Formula, Space group, Functional, Formation energy [eV per atom]
Ag10MgSc, "Imm2, #44", r²SCAN, -0.09